Calculated properties

Q: What does PBEsol on rescaled r2SCAN geometries give for a freestanding 1.18 nm (111) film of ScAl$_3$ [Pm$\bar{3}$m] (thickness: 5 atomic layers, top-side adsorbate: ordered Cl at 3.5 atoms/nm², temperature: 300 K, transport direction: [1$\bar{2}$1]) (remark: not checked against measurements)?
A: The ballistic Landauer conductance per unit width at μ − E$_F$ = -0.2 eV is 5.48 G₀/nm, the ballistic Landauer conductance per unit width at μ − E$_F$ = -0.1 eV is 4.07 G₀/nm, the ballistic Landauer conductance per unit width at μ − E$_F$ = +0.1 eV is 4.41 G₀/nm and the ballistic Landauer conductance per unit width at μ − E$_F$ = +0.2 eV is 4.91 G₀/nm.

Task: estimate the rev-vdW-DF2 result for the band of the O-H stretch of OH bonded to Hf and Si (one mode per cell) at the reacting site before the step Hf-O-H* + HfCl4 → Hf-O-HfCl3* + HCl (earlier: HfCl4 binds at O-H and loses Cl as HCl, then H2O replaces the grafted group's Cl with OH, releasing HCl (three times)) on Q³ α-cristobalite SiO$_2$(101) surface (4.9 SiOH nm⁻²) (in-plane cell area of 1.6 nm²) (remark: such values missed their lab check in r2SCAN+rVV10).
Answer: harmonic wavenumber 3574 cm^-1

Q: What does ωB97M-V/SMD//B3LYP-D4 give for the aqueous oxidation of the Si-C bond of SiF3-CH3 (a cluster model of a low-k organosilicate) by H2O2 with F⁻ (3 additional explicit water molecules, 1 M preassociated etchant, stepwise oxidation) (remark: this method missed its lab check)?
A: The ΔE$_{el}$(separated reactants → reactant complex) is -19.1 kJ/mol, the electronic energy ΔE of transition state 1 (hydrogen transfer and Si–O bond formation) referenced to the free reactants is -6.9 kJ/mol, the adduct-intermediate electronic energy measured from the reactants at infinite separation is -21.4 kJ/mol and the ΔE$_{el}$(separated reactants → product complex) is -408.3 kJ/mol.

Q: What does r2SCAN on PBEsol geometries give for Mo on Ir's site at the 1/2⟨110⟩ 60° dislocation in Ir [Fm-3m] (Burgers vector 1/2⟨110⟩, line along ⟨110⟩, glide plane (111), one defect per 8.1 Å of line) (remark: this method missed its lab check in other metals)?
A: The dislocation binding energy E$_b$ (E$_b$ > 0 means attraction) is 0.29 eV.

Task: estimate the transition-state theory on rev-vdW-DF2//r2SCAN+rVV10 result for the reaction Hf(NEtMe)4 → Hf(NEtMe)3* + NEtMe* (Hf(NEtMe)4 = tetrakis(ethylmethylamido)hafnium) at a full inhibitor layer of acetylacetone (enol) (bound by Hacac → C5H7O2* + ½ H2; 2.5 per nm²) on clean Ru(0001) surface (10 Pa gas pressure, 1.57 nm² cell) (remark: not checked against measurements; the inhibitors move aside, over an unknown barrier; with estimated vibrations).
Answer: log k (base 10, k in s⁻¹) for the surface reaction from the adsorbed state at 250 °C -7.8

Task: estimate the ωB97X-D3(BJ) result for gaseous Os(OH) (name: hydroxoosmium).
Answer: harmonic vibrational wavenumber (mode 1 of 3, in increasing order) 727 cm^-1, harmonic vibrational wavenumber (mode 2 of 3, in increasing order) 749 cm^-1 and harmonic vibrational wavenumber (mode 3 of 3, in increasing order) 3814 cm^-1

Task: estimate the r2SCAN+rVV10 result for P42/nmc tetragonal ZrO$_2$, Ba on 3.12% of cation sites, compensating O vacancies on 1.56% of O sites (lattice-matched to the polar phase's (001) plane under +1% biaxial strain, own minimum-energy orientation, cation disorder from a single Zr$_{31}$BaO$_{63}$ SQS) (remark: the tetragonal cell is distorted, and is tetragonal only on average).
Answer: cell volume normalized per cation site 34.79 Å3 and σ$_{in}$-plane, mean (+ tensile, − compressive) 2.9 GPa

Q: What does optB88-vdW//r2SCAN+rVV10 give for the reaction Ru(tmm)(CO)3 → Ru(tmm)(CO)2* + CO (Ru(tmm)(CO)3 = tricarbonyl(trimethylenemethane)ruthenium) at a full inhibitor layer of butylphosphonic acid (bound by BuPO3H2 + OH* → PC4H10O3* + H2O; 1.4 per nm²) on amorphous WO$_3$ with 4.1 OH/nm² (model of the native oxide on W) (A = 1.46 nm² per cell) (remark: not checked against measurements; an unconfirmed saddle; one patch of a glass that a learned potential made)?
A: The transition-state energy referenced to the reactants at infinite separation is 0.72 eV, the E$_{TS}$ − E$_{IS}$, with the adsorbed state as initial state (IS) is 1.68 eV and the ΔE‡ shift of the TS level by the inhibitor (inhibited − uninhibited, best site on each) is -0.02 eV.

Q: What does r²SCAN give for an In atom (bonded to 6 O; 3.95 Å from the defect) at an O vacancy (charge 0; the missing O was bonded to 2 Ga and 1 Zn; nearest metals Zn at 1.5 Å, Ga at 1.6 Å, Ga at 2.3 Å, Ga at 2.5 Å and Ga at 3.4 Å) in amorphous In-Ga-Zn oxide (In:Ga:Zn = 2:1:1) (remark: such values missed their lab check, which had only other elements; a learned potential made the glass)?
A: The ¹¹⁵In NQCC (C_Q) is 301 MHz and the asymmetry parameter η of the electric field gradient tensor is 0.47.

Q: What does harmonic transition-state theory on r2SCAN+rVV10//rev-vdW-DF2 give for CH$_3$N(CH)CH$_2$CN(CH)CH$_3$(ads) → CH$_3$N(CH)CCH$_2$(ads) + CH$_3$NCH(ads) on mixed-terminated (Al/Co) CoAl(110) (remark: the same calculation in rev-vdW-DF2 missed its lab check on barriers; the slab's lower magnetic state isn't used)?
A: The log10 of the forward rate constant in s⁻¹ at 200 °C is 8.5, the log10 of the forward rate constant in s⁻¹ at 300 °C is 9.3, the log10 of the forward rate constant in s⁻¹ at 400 °C is 9.8 and the base-10 logarithm of the per-site reverse rate constant in s⁻¹ at 300 °C and unit coverages is -2.4.

Task: estimate the PBE0-D3(BJ)/SMD//B3LYP-D4 with 12 explicit outer waters result for the aqueous equilibrium [NbO(OH)4(H2O)]⁻ + C2H4O2 ⇌ [NbO(C2H3O2)(OH)3(H2O)]⁻ + H2O (ligand, in any protonation state: acetate) (remark: not checked against measurements, and ωB97M-V/SMD's mean absolute error on binding constants is 1.8 log units).
Answer: logarithm of the equilibrium constant (log_10 K) at 25 °C 4.6

Q: What does optB88-vdW//rev-vdW-DF2 give for AlI$_3$* dissociation to AlI$_2$* + I* on the IrAl(110) surface exposing both Al and Ir (remark: this method puts whole depositions too far uphill)?
A: The ΔE$_{rxn}$ (species adsorbed separately) is 0.04 eV.

Task: estimate the r2SCAN with half a core hole result for an O atom (neighbours Zn at 1.95 Å (which has 4 O), Zn at 1.98 Å (4 O), In at 2.08 Å (6 O), In at 2.08 Å (6 O)) in amorphous In-Zn oxide (In:Zn = 1:3) (defect-free, quenched sample 3, 1 eV broadening, energy scale calibrated to ZnO's measured peak) (remark: not checked against measurements; a learned potential made the glass).
Answer: O K-edge XANES peak cross-section (only peak) 1.33 Mb

Q: What does ωB97X-D3(BJ) give for an intermediate of the gas-phase ligand exchange Rh(cod)Cp + Al(CH3)3 → Rh(CH3)(cod) + Al(CH3)2Cp (singlet, with both the old and the new bonds; cod: 1,5-cyclooctadiene)?
A: The entropy minus the summed entropies of the isolated reactants, all at 1 bar and 298 K is -206.7 J/(mol K), the rhodium–aluminum interatomic distance for the additional bond joining the reactants is 2.66 Å, the MBO of the extra Rh–Al bond between the two reactants is 0.23 and the sum of Hirshfeld charges on the atoms of the first reactant is 0.19 e.

Q: What does B2GP-PLYP-D3(BJ)//ωB97X-D3(BJ) give for the gas-phase dissociative ionization e⁻ + Mo(iPr)Cl5 → MoCl5⁺ + iPr + 2 e⁻ (remark: not checked against measurements)?
A: The thermochemical onset at 0 K is 9.57 eV.

Task: estimate the transition-state theory on PBEsol with r2SCAN+rVV10's prefactor result for an adsorbed Au monomer on Si(100)-(2×1) with one Cl at each end of every surface dimer (remark: the same calculation in r2SCAN+rVV10 missed its lab check on barriers; it lies within the top layers, so is no ordinary adatom).
Answer: hopping rate per path in the second easiest direction at 25 °C 0.0011 s⁻¹, hopping rate per path in the second easiest direction at 100 °C 0.92 s⁻¹, hopping rate per path in the second easiest direction at 250 °C 1900 s⁻¹ and hopping rate per path in the second easiest direction at 400 °C 130000 s⁻¹

Q: What does r2SCAN on HSE06 geometries give for interstitial Ti in wurtzite GaN [P63mc] (charge +2, spin 1, about C3v symmetry, nucleus: Ga with 4 N at 1.90 to 2.03 Å and 1 Ti at 2.65 Å, 2.65 Å from the atom with the most spin, mean of 3 alike)?
A: The spin density integrated over the atom's Voronoi cell is 0.012 electrons.

Task: estimate the PBEsol result for anti-site disordering in ZrAl$_3$ [Pm$\bar{3}$m] (long-range atomic order 0.74, ordered limit 1, random limit 0).
Answer: r.m.s. atomic displacement √⟨u²⟩ relative to the lattice sites 0.08 Å and largest principal strain against the perfect crystal at equal volume (in any cell, uncertain by up to 2 points) 0.3 %

Q: What does r2SCAN-D4//ωB97X-D3(BJ) give for the gas-phase dissociative ionization e⁻ + BHMe → BMe⁺ + H + 2 e⁻ (remark: not checked against measurements)?
A: The thermochemical onset at 0 K is 11.83 eV.

Task: estimate the LAK on r2SCAN geometries result for a Zn atom (bonded to 5 O; to 4 O without the defect; 3.50 Å from the defect) at an O vacancy holding two H (charge 0; as two H on metals; the missing O was bonded to 1 In, 1 Ga and 2 Zn; nearest metals Ga at 1.9 Å, Zn at 2.1 Å, Zn at 3.1 Å, In at 3.3 Å and In at 3.4 Å) in non-crystalline InGaZnO$_4$ formed by cooling at 270 kelvin per picosecond (remark: such values missed their lab check; a learned potential made the glass; includes a lasting rearrangement of the glass).
Answer: zinc-67 quadrupolar coupling C_Q -26.9 MHz

Task: estimate the rev-vdW-DF2 result for the reaction Al(iPr-amd)* → Al* + iPr-amd* on Co(0001) (iPr-amd: N,N'-diisopropylacetamidinate) (remark: this method puts whole depositions too far uphill).
Answer: ΔE$_{rxn}$ (species adsorbed separately) 1.08 eV

Task: estimate the PW6B95-D3(BJ)//ωB97X-D3(BJ) result for the gas-phase abstraction Si(CH3)4 + OH → Si(CH2)(CH3)3 + H2O.
Answer: enthalpy of reaction at 298 K -64.5 kJ/mol

Q: What does ωB97X-D3(BJ) give for gaseous ZnCl(OiPr) (name: chloro(isopropoxo)zinc)?
A: The internuclear separation R(Zn–Cl) is 2.087 Å, the internuclear separation R(Zn–O) is 1.771 Å and the Cl–Zn–O angle is 176 deg.

Q: What does r2SCAN+rVV10 give for one CH4 molecule in amorphous organosilicate dielectric (SiCOH) averaging 0.33 methyl groups per silicon atom (simulated as Si$_{30}$C$_{10}$O$_{55}$H$_{30}$) (at one supercell's bottleneck, with a closest H–H contact of 2.12 Å and its centre 1.53 Å from the nearest atom of the empty host) (remark: the glass is a bond-switching model; a lower path may be missing)?
A: The jump distance is 7.4 Å, the max. net displacement of a matrix atom in the diffusion jump is 2.3 Å, the single-hop migration barrier from the shallower site (coarser settings) is 0.30 eV and the activation energy for that single hop out of the deeper well (coarser computational settings) is 0.97 eV.